| crystal | symmetry | case | theory | remark | result |
|---|---|---|---|---|---|
| GaSb (F-43m) with 6.25% of the Ga atoms replaced by Be (1.1×10²¹ cm⁻³) | - | periodic dopant array, charge state q = 0, cell fixed to the undoped r2SCAN+rVV10 lattice, no SOC | TASK on r2SCAN geometries | not checked against measurements | change in VBM energy due to doping, with the host atom cores as reference 0.093 eV; remaining spectral weight at the top of the valence band 99 %; Be character of the VBM 0.9 %; ΔEC on doping (host-core aligned) 0.183 eV; spectral weight retained by the conduction band edge 97 %; Be character of the CBM 1.3 % |
| clean (111) surface of iridium | - | band of the C-H stretch of CH bonded to two C and Ir (the higher in wavenumber of 2 such; 4 modes per cell) at the reacting site before the step C5H5* + H* → CpH (earlier: CpH dissociates at a bond to H), 1.0 nm² per periodic cell | r2SCAN+rVV10 | such values missed their lab check in r2SCAN+rVV10 | harmonic vibrational frequency of the band's lowest mode 3159 cm^-1; harmonic wavenumber of the highest mode in the band 3192 cm^-1 |
| the reactant complex of the gas-phase protolysis Pt(CH3O)F5 + CH3OH → Pt(CH3O)2F4 + HF | - | triplet | r2SCAN-D4//ωB97X-D3(BJ) | not checked against measurements; a species has a lower, rearranged form; strong spin-orbit coupling is left out | enthalpy relative to the separated reactants at 298 K -80.9 kJ/mol |
| amorphous In-Ga-Zn oxide (In:Ga:Zn = 1:3:2) | - | O atom (bonded to 1 In, 2 Ga and 1 Zn at 1.96 to 2.16 Å), defect-free, quenched sample 8 | r²SCAN | such values missed their lab check; a learned potential made the glass | oxygen-17 quadrupolar coupling C_Q -3.05 MHz; asymmetry ηQ of the quadrupole coupling tensor 0.70 |
| amorphous In-Ga-Zn oxide (In:Ga:Zn = 3:2:1) | - | O atom (bonded to 1 In and 2 Ga at 1.86 to 2.27 Å), defect-free, quenched sample 8 | r²SCAN | such values missed their lab check; a learned potential made the glass | oxygen-17 quadrupolar coupling C_Q 5.34 MHz; asymmetry ηQ of the quadrupole coupling tensor 0.57 |
| α-cristobalite SiO2(101) with 4.9 single silanols per nm² | - | band of the O-H stretch of hydrogen-bonded OH bonded to Si (one mode per cell) at the reacting site after the step O-H* + Hf(NEt2)4 → O-Hf(NEt2)3* + HNEt2, 1.6 nm² cell | r2SCAN+rVV10 | such values missed their lab check in r2SCAN+rVV10; the product may have lower forms | harmonic frequency ω 2632 cm^-1; ν̃_harm with H replaced by ²H 1937 cm^-1 |
| a-In–Ga–Zn–O with cation ratio In:Ga:Zn = 1:3:6 | - | O atom (neighbours Zn at 1.85 Å (which has 3 O), Ga at 1.96 Å (5 O), Zn at 1.98 Å (4 O), Zn at 2.10 Å (4 O); 3.27 Å from the defect) at an O vacancy (charge 0; the missing O was bonded to 4 Zn; nearest metals Zn at 1.6 Å, Zn at 1.8 Å, Zn at 1.9 Å, Zn at 2.6 Å and Ga at 3.5 Å), smeared by 1 eV, energy axis anchored to the peak position measured for ZnO | LAK with a full core hole on r2SCAN geometries | such values missed their lab check; a learned potential made the glass | O K-edge XANES onset energy at σ = 0.25 Mb 531.84 eV; O K-edge XAS intensity-weighted average energy (IWAE, 528–548 eV) 539.24 eV; X-ray absorption peak energy Ep (O K edge, 1st of 3 peaks) 535.3 eV; energy position of oxygen K-edge XANES peak 2 of 3 539.9 eV; energy position of peak 3 of 3 in the O K-edge absorption spectrum 544.9 eV |
| zinc-blende gallium monophosphide | - | substitutional silver impurity at the gallium site (AgGa), global-minimum configuration found for each charge state | r²SCAN | the spin is unsure; not checked against measurements | acceptor level (0/-) above Ev 0.30 eV; pressure coefficient of the (0/-1) transition level relative to the valence band maximum -1 meV/GPa; linear pressure coefficient of E_CBM − ε(0/-1) -18 meV/GPa |
| splitting of surface-bound MoCl5 into adsorbed MoCl4 and one chlorine adatom on the silicon-terminated (112) face of tetragonal MoSi2 precovered with 19.4 molybdenum atoms per square nanometer | - | slab cell with a surface area of 1.24 nm² | rev-vdW-DF2 | this method puts whole depositions too far uphill; the surface itself rearranges; the layer rearranges into a lower form than its reference; an adsorbed state may be short-lived; it may split as it lands | reaction energy relative to isolated adsorbed species, without coadsorbate interactions -1.73 eV |
| rutile titanium(IV) oxide | No. 136 | substitutional magnesium impurity at the titanium site adjacent to an oxygen vacancy (MgTi–VO), charge -1, spin 1/2, about C1 symmetry, nucleus: Ti with 6 O at 1.92 to 2.00 Å, 3.58 Å from the atom with the most spin, mean of 2 alike | HSE | hardly checked against measurements for such a metal; the orbital term is left out, and may be large | dipolar hyperfine constant T for ⁴⁷Ti (A∥ = a_iso + 2T) -0.38 MHz |
| amorphous In-Ga oxide (In:Ga = 3:1) | - | O atom (neighbours Ga at 1.86 Å (which has 3 O), In at 2.13 Å (5 O), In at 2.21 Å (5 O); 1.88 Å from the defect) at an O vacancy with one H 3.6 Å away (charge -1; as H on metal; the missing O was bonded to 3 In and 1 Ga; the metals nearest to the vacant site are Ga at 1.3 Å, In at 1.7 Å, In at 2.6 Å, In at 2.6 Å and In at 3.7 Å) | HSE06 on r2SCAN geometries | such values missed their lab check; a learned potential made the glass; metals trap two of the electrons, and in HSE06 such forms are almost never as stable as charge +1; the sign means little, as η is near 1 | oxygen-17 quadrupolar coupling C_Q 4.14 MHz; asymmetry ηQ of the quadrupole coupling tensor 0.89 |
| amorphous-phase InGaZnO4 | - | reaction Ga-O + CH3OH → Ga-OCH3 + H-O of one molecule with one Ga-O bond, at the bond with the lowest TS energy found | r2SCAN on r2SCAN+rVV10 geometries | barely checked against measurements; a learned potential made the glass; probably about 0.2 eV too low, to judge by coupled cluster on molecules; the search is unsure in glasses with a metal; the molecule may have easier ways to react; includes the molecule's move from another atom, where it may react more easily | ΔE‡ relative to the molecule's lowest minimum beside the bond 0.21 eV |